First-principles data

amorphous Ga-Zn mixed oxide with a molar Ga-to-Zn ratio of 1:2, O atom (bonded to 1 Ga and 2 Zn; to 1 Ga and 3 Zn without the defect; 2.65 Å from the defect) at an O vacancy (charge 0; the missing O was bonded to 3 Ga; nearest metals Ga at 1.4 Å, Ga at 1.7 Å, Ga at 2.4 Å, Zn at 3.4 Å and Zn at 3.7 Å) by LAK on r²SCAN geometries (remark: such values missed their lab check; a learned potential made the glass; includes a lasting rearrangement of the glass) => quadrupole coupling C_Q of ¹⁷O 5.32 MHz
amorphous In-Ga-Zn-O (In:Ga:Zn = 2:3:1), O atom (bonded to 3 In and 1 Zn at 2.06 to 2.33 Å), non-defective cell, melt-quench realization 4 by r²SCAN (remark: such values missed their lab check; a learned potential made the glass) => quadrupole coupling C_Q of ¹⁷O 2.61 MHz, field-gradient asymmetry η 0.76
underdense amorphous InGaZnO₄ of density 5.24 g/cm³, O atom (bonded to 2 In and 1 Zn; 2.94 Å from the defect) at an O vacancy holding two H (charge 0; as two H on metals; the missing O was bonded to 1 In, 1 Ga and 1 Zn; nearest metals Ga at 1.7 Å, Zn at 2.0 Å, In at 2.6 Å, Zn at 3.0 Å and In at 3.6 Å) by HSE06 on r²SCAN geometries (remark: such values missed their lab check; a learned potential made the glass; includes a lasting rearrangement of the glass; the sign means little, as η is near 1) => quadrupole coupling C_Q of ¹⁷O -6.34 MHz
Ga₂O₃ in the amorphous state, O atom (bonded to 4 Ga; 3.67 Å from the defect) at an O vacancy holding one H (charge -1; as H on metal; the missing O was bonded to 3 Ga; nearest metals Ga at 1.5 Å, Ga at 1.7 Å, Ga at 2.0 Å, Ga at 3.1 Å and Ga at 3.3 Å) by LAK on r²SCAN geometries (remark: such values missed their lab check; a learned potential made the glass; metals trap two of the electrons) => quadrupole coupling C_Q of ¹⁷O 1.41 MHz
amorphous In2O3, O atom (bonded to 4 In at 2.12 to 2.28 Å) (the lower in coupling of 2 such), defect-free, quenched sample 7 by r²SCAN (remark: such values missed their lab check; a learned potential made the glass) => quadrupole coupling C_Q of ¹⁷O 1.55 MHz, field-gradient asymmetry η 0.67
amorphous In-Ga-Zn oxide (In:Ga:Zn = 10:1:1), O atom (bonded to 3 In and 1 Ga; 3.28 Å from the defect) at an O vacancy (charge +2; the missing O was bonded to 2 In and 1 Zn; nearest metals Zn at 2.2 Å, In at 2.3 Å, In at 2.9 Å, Ga at 3.0 Å and In at 3.6 Å) by r²SCAN (remark: such values missed their lab check; a learned potential made the glass) => quadrupole coupling C_Q of ¹⁷O 2.57 MHz, field-gradient asymmetry η 0.57
amorphous Ga-Zn mixed oxide with a molar Ga-to-Zn ratio of 1:5, O atom (bonded to 1 Ga and 3 Zn at 1.90 to 2.18 Å), non-defective cell, melt-quench realization 7 by HSE06 on r²SCAN geometries (remark: such values missed their lab check; a learned potential made the glass) => quadrupole coupling C_Q of ¹⁷O -4.16 MHz
amorphous Ga-Zn mixed oxide with a molar Ga-to-Zn ratio of 5:1, O atom (bonded to 3 Ga; 3.80 Å from the defect) at an O vacancy (charge 0; the missing O was bonded to 3 Ga; nearest metals Ga at 1.6 Å, Ga at 1.6 Å, Ga at 2.9 Å, Zn at 3.7 Å and Ga at 3.7 Å) by LAK on r²SCAN geometries (remark: such values missed their lab check; a learned potential made the glass) => quadrupole coupling C_Q of ¹⁷O 5.45 MHz
amorphous Ga-Zn mixed oxide with a molar Ga-to-Zn ratio of 2:1, O atom (bonded to 2 Ga and 1 Zn at 1.83 to 1.96 Å) (the higher in coupling of 2 such), non-defective cell, melt-quench realization 8 by HSE06 on r²SCAN geometries (remark: such values missed their lab check; a learned potential made the glass) => quadrupole coupling C_Q of ¹⁷O 5.72 MHz
amorphous Ga-Zn mixed oxide with a molar Ga-to-Zn ratio of 1:1, O atom (bonded to 2 Ga and 1 Zn; 3.49 Å from the defect) at interstitial H (charge -1; as a hydroxyl; nearest metals Zn at 2.2 Å, Zn at 2.3 Å, Ga at 2.4 Å, Ga at 2.5 Å and Zn at 2.6 Å) by LAK on r²SCAN geometries (remark: such values missed their lab check; a learned potential made the glass; metals trap two of the electrons; includes a lasting rearrangement of the glass; the sign means little, as η is near 1) => quadrupole coupling C_Q of ¹⁷O 4.56 MHz
amorphous In-Ga oxide (In:Ga = 1:2), O atom (bonded to 1 In and 2 Ga; 2.96 Å from the defect) at an O vacancy holding two H (charge +2; as one H on metal and a hydroxyl; the missing O was bonded to 2 In and 1 Ga; nearest metals Ga at 1.9 Å, In at 2.7 Å, Ga at 3.0 Å, Ga at 3.2 Å and In at 3.4 Å) by r²SCAN (remark: such values missed their lab check; a learned potential made the glass) => quadrupole coupling C_Q of ¹⁷O 5.66 MHz, field-gradient asymmetry η 0.17
amorphous In-Ga-Zn-O (In:Ga:Zn = 3:2:1), O atom (bonded to 1 In, 1 Ga and 1 Zn; 3.36 Å from the defect) at an O vacancy with one H 2.0 Å away (charge -1; as H on metal; the missing O was bonded to 3 In and 1 Ga; the metals nearest to the vacant site are Ga at 1.8 Å, In at 1.8 Å, In at 2.2 Å, In at 2.4 Å and Ga at 3.8 Å) by LAK on r²SCAN geometries (remark: such values missed their lab check; a learned potential made the glass; it may ionize in a larger cell; metals trap two of the electrons, and in HSE06 such forms are almost never as stable as charge +1) => quadrupole coupling C_Q of ¹⁷O 3.47 MHz
amorphous In-Ga-Zn-O (In:Ga:Zn = 2:1:3), O atom (bonded to 2 In and 2 Zn at 1.92 to 2.28 Å), non-defective cell, melt-quench realization 5 by HSE06 on r²SCAN geometries (remark: such values missed their lab check; a learned potential made the glass) => quadrupole coupling C_Q of ¹⁷O 2.31 MHz
amorphous In-Ga mixed oxide with a molar In-to-Ga ratio of 2:1, O atom (neighbours Ga at 1.83 Å (which has 4 O), In at 2.10 Å (6 O), In at 2.40 Å (5 O); 2.37 Å from the defect) at interstitial H (charge -1; as H on metal; nearest metals In at 1.9 Å, In at 2.0 Å, In at 2.3 Å, Ga at 3.2 Å and In at 3.3 Å) by HSE06 on r²SCAN geometries (remark: such values missed their lab check; a learned potential made the glass; usually not the lowest form at this charge) => quadrupole coupling C_Q of ¹⁷O 5.03 MHz, field-gradient asymmetry η 0.61
amorphous In-Ga-Zn-O (In:Ga:Zn = 4:1:1), O atom (bonded to 3 In and 1 Ga; 3.26 Å from the defect) at an O vacancy (charge 0; the missing O was bonded to 2 In and 1 Ga; nearest metals In at 1.3 Å, In at 1.9 Å, Ga at 2.6 Å, Zn at 3.1 Å and In at 3.9 Å) by HSE06 on r²SCAN geometries (remark: such values missed their lab check; a learned potential made the glass) => quadrupole coupling C_Q of ¹⁷O -1.87 MHz
amorphous In-Ga-Zn-O (In:Ga:Zn = 5:1:6), O atom (bonded to 1 In and 2 Zn at 1.86 to 2.12 Å), non-defective cell, melt-quench realization 5 by HSE06 on r²SCAN geometries (remark: such values missed their lab check; a learned potential made the glass) => quadrupole coupling C_Q of ¹⁷O 5.20 MHz
amorphous In-Ga-Zn-O (In:Ga:Zn = 3:1:1), O atom (bonded to 4 In; 3.91 Å from the defect) at interstitial H (charge -1; as H on metal; nearest metals In at 1.8 Å, In at 2.2 Å, In at 2.8 Å, Ga at 3.6 Å and In at 3.6 Å) by r²SCAN (remark: such values missed their lab check; a learned potential made the glass; the structure isn't a minimum in HSE06; usually not the lowest form at this charge; includes a lasting rearrangement of the glass) => quadrupole coupling C_Q of ¹⁷O 3.24 MHz, field-gradient asymmetry η 0.14
amorphous In-Ga-Zn-O (In:Ga:Zn = 1:2:1), O atom (bonded to 2 Ga and 1 Zn; 3.87 Å from the defect) at an O vacancy with one H 3.5 Å away (charge -1; as H on metal; the missing O was bonded to 1 In and 2 Ga; the metals nearest to the vacant site are In at 1.5 Å, Ga at 1.7 Å, In at 2.6 Å, Ga at 2.9 Å and Ga at 3.2 Å) by HSE06 on r²SCAN geometries (remark: such values missed their lab check; a learned potential made the glass; metals trap two of the electrons, and in HSE06 such forms are almost never as stable as charge +1) => quadrupole coupling C_Q of ¹⁷O 5.53 MHz
amorphous In-Zn oxide (In:Zn = 2:1), O atom (bonded to 2 In and 2 Zn; to 1 In and 2 Zn without the defect; 3.04 Å from the defect) at interstitial H (charge -1; as a hydroxyl; nearest metals Zn at 2.5 Å, In at 2.6 Å, In at 2.6 Å, Zn at 2.7 Å and In at 2.9 Å) by HSE06 on r²SCAN geometries (remark: such values missed their lab check; a learned potential made the glass; it may ionize in a larger cell; metals trap two of the electrons, and in HSE06 such forms are almost never as stable as charge +1; includes a lasting rearrangement of the glass) => quadrupole coupling C_Q of ¹⁷O 2.13 MHz
amorphous In-Ga mixed oxide with a molar In-to-Ga ratio of 1:5, O atom (bonded to 3 Ga at 1.82 to 1.96 Å) (the higher in coupling of 2 such), non-defective cell, melt-quench realization 5 by HSE06 on r²SCAN geometries (remark: such values missed their lab check; a learned potential made the glass) => quadrupole coupling C_Q of ¹⁷O 6.09 MHz
amorphous In-Zn mixed oxide with a molar In-to-Zn ratio of 1:3, O atom (bonded to 4 Zn; 3.76 Å from the defect) at an O vacancy holding one H (charge -1; as H on metal; the missing O was bonded to 1 In and 3 Zn; nearest metals In at 1.7 Å, Zn at 1.9 Å, Zn at 2.0 Å, Zn at 2.2 Å and Zn at 3.1 Å) by LAK on r²SCAN geometries (remark: such values missed their lab check; a learned potential made the glass; it may ionize in a larger cell; metals trap two of the electrons, and in HSE06 such forms are almost never as stable as charge +1) => quadrupole coupling C_Q of ¹⁷O 3.71 MHz
amorphous In-Ga-Zn-O (In:Ga:Zn = 1:4:1), O atom (bonded to 1 In and 2 Ga; 3.92 Å from the defect) at an O vacancy holding one H (charge +1; as H on metal; the missing O was bonded to 1 In and 3 Ga; nearest metals Ga at 1.9 Å, Ga at 2.1 Å, Ga at 2.5 Å, In at 2.5 Å and Ga at 3.2 Å) by HSE06 on r²SCAN geometries (remark: such values missed their lab check; a learned potential made the glass) => quadrupole coupling C_Q of ¹⁷O 4.23 MHz
amorphous In-Ga-Zn-O (In:Ga:Zn = 1:3:6), O atom (bonded to 2 In and 1 Zn; 2.59 Å from the defect) at an O vacancy with one H 2.4 Å away (charge -1; as H on metal; the missing O was bonded to 2 In, 1 Ga and 1 Zn; the metals nearest to the vacant site are In at 1.7 Å, Ga at 1.9 Å, Zn at 2.3 Å, In at 2.6 Å and Zn at 3.4 Å) by HSE06 on r²SCAN geometries (remark: such values missed their lab check; a learned potential made the glass; it may ionize in a larger cell; metals trap two of the electrons, and in HSE06 such forms are almost never as stable as charge +1) => quadrupole coupling C_Q of ¹⁷O 4.37 MHz
amorphous In-Zn mixed oxide with a molar In-to-Zn ratio of 1:2, O atom (bonded to 1 In and 3 Zn; 2.92 Å from the defect) at interstitial H (charge +1; as a hydroxyl; nearest metals Zn at 2.3 Å, Zn at 2.4 Å, Zn at 2.5 Å, In at 2.6 Å and Zn at 2.7 Å) by r²SCAN (remark: such values missed their lab check; a learned potential made the glass; includes a lasting rearrangement of the glass) => quadrupole coupling C_Q of ¹⁷O 2.85 MHz, field-gradient asymmetry η 0.51
amorphous In-Ga mixed oxide with a molar In-to-Ga ratio of 1:1, O atom (bonded to 2 In and 1 Ga; to 3 In and 1 Ga without the defect; 3.85 Å from the defect) at interstitial H (charge -1; as H on metal; nearest metals Ga at 1.6 Å, In at 2.0 Å, Ga at 2.7 Å, In at 2.7 Å and Ga at 3.3 Å) by HSE06 on r²SCAN geometries (remark: such values missed their lab check; a learned potential made the glass; usually not the lowest form at this charge) => quadrupole coupling C_Q of ¹⁷O 4.85 MHz
amorphous In-Ga-Zn-O (In:Ga:Zn = 5:1:3), O atom (bonded to 3 In and 1 Zn; 2.30 Å from the defect) at two interstitial H from a split H2 (charge 0; as one H on metal and a hydroxyl; the metals nearest to either H are Zn at 1.7 Å, Zn at 2.0 Å, In at 2.5 Å, In at 2.6 Å and In at 2.6 Å) by r²SCAN (remark: such values missed their lab check; a learned potential made the glass) => quadrupole coupling C_Q of ¹⁷O 3.07 MHz, field-gradient asymmetry η 0.54
amorphous In-Zn oxide (In:Zn = 5:1), O atom (bonded to 3 In; 3.35 Å from the defect) at interstitial H (charge +1; as a hydroxyl; nearest metals Zn at 2.4 Å, In at 2.6 Å, In at 2.7 Å, In at 3.0 Å and In at 3.1 Å) by LAK on r²SCAN geometries (remark: such values missed their lab check; a learned potential made the glass) => quadrupole coupling C_Q of ¹⁷O 5.51 MHz
amorphous In-Ga-Zn oxide (In:Ga:Zn = 2:1:1), O atom (bonded to 2 In and 2 Zn; 2.09 Å from the defect) at interstitial H (charge -1; as a hydroxyl; nearest metals Ga at 2.2 Å, Zn at 2.3 Å, In at 2.4 Å, In at 3.0 Å and In at 3.0 Å) by LAK on r²SCAN geometries (remark: such values missed their lab check; a learned potential made the glass; it may ionize in a larger cell; metals trap two of the electrons, and in HSE06 such forms are almost never as stable as charge +1; the sign means little, as η is near 1) => quadrupole coupling C_Q of ¹⁷O 2.23 MHz
amorphous In-Ga-Zn-O (In:Ga:Zn = 1:1:2), O atom (bonded to 2 In and 2 Zn; 3.24 Å from the defect) at an O vacancy (charge 0; the missing O was bonded to 1 In and 2 Zn; nearest metals Zn at 1.6 Å, Zn at 1.6 Å, In at 2.1 Å, Zn at 2.8 Å and In at 3.0 Å) by LAK on r²SCAN geometries (remark: such values missed their lab check; a learned potential made the glass) => quadrupole coupling C_Q of ¹⁷O -2.07 MHz
amorphous In-Ga-Zn-O (In:Ga:Zn = 2:1:2), O atom (bonded to 3 In and 1 Zn; 3.55 Å from the defect) at an O vacancy (charge 0; the missing O was bonded to 3 In and 1 Zn; nearest metals In at 1.7 Å, Zn at 1.8 Å, In at 2.1 Å, In at 2.6 Å and Zn at 3.5 Å) by HSE06 on r²SCAN geometries (remark: such values missed their lab check; a learned potential made the glass) => quadrupole coupling C_Q of ¹⁷O -2.06 MHz